Crystal	Space group	Method	Remark	Energy difference ΔE with respect to the I-4m2 ordered configuration [meV per atom]
SrTiNiAs2	F222	BEEF-vdW	doubtful: it includes the strain energy of another functional's geometry	56.82